- α-cristobalite SiO2(101) surface with 4.9 single silanol groups per nm², band of the bend of CH bonded to two C (mixed with the C-C stretch of CH bonded to two C; the 3rd highest in wavenumber of 7 such; one mode per cell) at the reacting site after the step O-H* + SiPh(OMe)3 → O-SiPh(OMe)2* + MeOH, A_cell = 1.6 nm²: r2SCAN+rVV10 (remark: not checked against measurements; the product may have lower forms) infrared intensity (per cell, field normal to the surface) 42 km/mol
- clean (2 × 1) Si(001) surface, band of the Si-H stretch of SiH bonded to three Si (one mode per cell) at the reacting site after the step GeH4(g) → GeH3* + H* (at the two atoms of one dimer (bare Si and bare Si)), A_cell = 2.4 nm²: r2SCAN+rVV10 (remark: not checked against measurements; this method's intensities are noisy on Si and Ge, and weak ones by twofold or more; the product may have lower forms) infrared intensity (per cell, field normal to the surface) 8.8 km/mol
- hydroxylated α-Al2O3(0001), with 15.3 bridging OH per nm², band of the O-H stretch of hydrogen-bonded OH bonded to two Al and Hf (one mode per cell) at the reacting site after the step O-H* + Hf(OMe)4 → O-Hf(OMe)3* + MeOH, 1.4 nm² cell: r2SCAN+rVV10 (remark: not checked against measurements; the product may have lower forms) infrared intensity (per cell, field normal to the surface) 1.8 km/mol
- β-Si3N4(0001) (NH2: 6.0 nm⁻², NH: 6.0 nm⁻²), band of the bend of CH bonded to two C and Hf (the 4th highest in wavenumber of 5 such; 2 modes per cell) at the reacting site after the step N-H* + HfCp(NMe2)3 → N-Hf(C5H5)(NMe2)2* + HNMe2, A_cell = 1.5 nm²: PBEsol (remark: not checked against measurements; the product may have lower forms; rough, from few k-points) infrared intensity (per cell, summed over both in-plane directions) 8.9 km/mol
- hydroxylated monoclinic HfO2(001) (bridging OH density 7.6 nm⁻²), band of the bend of OH bonded to two Hf (the 2nd highest in wavenumber of 3 such; one mode per cell) at the reacting site before the step O-H* + SiMe3(NMe2) → O-SiMe3* + HNMe2, A_cell = 1.1 nm²: PBEsol (remark: not checked against measurements; rough, from few k-points) infrared intensity (per cell, summed over both in-plane directions) 480 km/mol
- dimerized Ge(100)-(2×1) slab with one Ge–OH and one Ge–H bond per dimer (all Ge–OH on the same side of the row), band of the O-H stretch of OH bonded to Ge (3 modes per cell) at the reacting site before the step O-H* + MoO2Cl2 → O-MoO2Cl* + HCl, A_cell = 1.3 nm²: PBEsol (remark: not checked against measurements; rough, from few k-points) infrared intensity (per cell, summed over both in-plane directions) 120 km/mol
- H-covered 3C-SiC(001)-2×1, band of the Si-H stretch of SiH bonded to two C and Si (2 modes per cell) at the reacting site before the step CH3(g) + H* → CH4(g) (at a surface Si atom), 1.5 nm² cell: rev-vdW-DF2 (remark: not checked against measurements) infrared intensity (per cell, field normal to the surface) 23 km/mol
- clean Si0.75Ge0.25(001)-2×1, band of the symmetric stretch of H bonded to two Si (one mode per cell) at the reacting site after the step Si2H6(g) → Si2H5* + H* (at the two atoms of one dimer (bare Si and bare Si)), A_cell = 2.4 nm²: r2SCAN+rVV10 (remark: not checked against measurements; this method's intensities are noisy on Si and Ge, and weak ones by twofold or more; the product may have lower forms) infrared intensity (per cell, field normal to the surface) 17 km/mol